Calculated properties

According to r²SCAN+rVV10, fcc platinum (110) on top of cubic gadolinium oxide (110) has a shortest distance across of 2.03 Å and an interface dipole of 3.01 eV.